First-principles data

Task: estimate the DFT-r2SCAN result for LaCuOSe (P4/nmm, tetragonal).
Answer: magnetization M 0.00 μ_B/atom

Q: What does DFT-PBE give for TlBaI₃ (R3c, rhombohedral)?
A: The magnetization M is 0.00 μ_B/atom.

Q: What does r2SCAN+rVV10 give for PtAuAl₃ (P3m1, trigonal)?
A: The magnetization M is 0.00 μ_B/atom.

Task: estimate the DFT-PBE result for PbAl₂O₄ (Amm2, orthorhombic).
Answer: magnetization M 0.00 μ_B/atom

Q: What does r2SCAN+rVV10 give for GeI₂ (R3̄m, rhombohedral)?
A: The magnetization M is 0.00 μ_B/atom.

Task: estimate the DFT-r2SCAN result for Tl₂CdSnS₄ (I4̄2m, tetragonal).
Answer: magnetization M 0.00 μ_B/atom

Q: What does r2SCAN+rVV10 give for CaCr₂O₆ (C2/c, monoclinic)?
A: The magnetization M is 0.22 μ_B/atom.

Task: estimate the DFT-PBE result for Sm₄Pt₇Al₆ (Im3̄m, cubic) (remark: 4f moments left out).
Answer: magnetization M 0.00 μ_B/atom

Task: estimate the r2SCAN+U result for BaCoO2 (I-42d).
Answer: magnetization M 0.00 μ_B/atom

Q: What does DFT-r2SCAN give for BaSeS (P4/mbm, tetragonal)?
A: The magnetization M is 0.00 μ_B/atom.

Q: What does DFT-PBE give for ZrSiO4 (I41/amd)?
A: The magnetization M is 0.00 μ_B/atom.

Q: What does r2SCAN+rVV10 give for TlAs (C2/m, monoclinic)?
A: The magnetization M is 0.00 μ_B/atom.

Task: estimate the r2SCAN+rVV10 result for CaZn (Cmcm, orthorhombic).
Answer: magnetization M 0.00 μ_B/atom

Q: What does DFT-PBE give for Cs₃Bi (P6₃/mmc, hexagonal)?
A: The magnetization M is 0.00 μ_B/atom.

Q: What does r2SCAN+rVV10 give for NdSeS (Immm, orthorhombic) (remark: 4f moments left out)?
A: The magnetization M is 0.00 μ_B/atom.

Task: estimate the DFT-r2SCAN result for Nb5AuBeGa (Fmmm).
Answer: magnetization M 0.00 μ_B/atom